Computed values

[HISS+SOC] RbSiH3 (P21/m), (110) surface, 14.0 Å film: electron affinity (EA) = 1.44 eV
[r2SCAN+D3(BJ)-ATM] InGaAs2 (P-4m2), (100) surface, 18.7 Å film: electron affinity (EA) = 4.17 eV
[HSEsol] RhAsP (P21/c), (010) surface, 11.8 Å film: electron affinity (EA) = 5.00 eV
[r2SCAN meta-GGA] Cs2RuO2Cl4 (I4/mmm), (100) surface, 7.2 Å film: electron affinity (EA) = 4.96 eV
[DFT (PBEsol)] KCuSe (P63/mmc), (11-20) surface, 8.2 Å film: electron affinity (EA) = 2.46 eV
[r2SCAN meta-GGA] W2Se3Te, S substituting for Se (site 1 of 3) in a sheet, 8.33% S (remark: doubtful): electron affinity (EA) = 5.20 eV
[DFT (PBEsol)] ZnCN₂(110) slab (I-42d), t_film = 9.3 Å: electron affinity (EA) = 2.95 eV
[optB88-vdW] BaI4 (P-1), (100) surface, 17.2 Å film: electron affinity (EA) = 4.36 eV
[r2SCAN meta-GGA] LiPoO2Br (P21/m), (010) surface, 8.2 Å film: electron affinity (EA) = 3.48 eV
[DFT (PBEsol)] Ca2CdBi2 (Cmc21), (100) surface, 4.7 Å film: electron affinity (EA) = 3.83 eV
[HSEsol] AgCuHgSiS₄(100) slab (I-4), t_film = 8.3 Å: electron affinity (EA) = 5.72 eV
[HISS] YAgS₂(100) slab (P2/m), t_film = 19.4 Å: electron affinity (EA) = 2.30 eV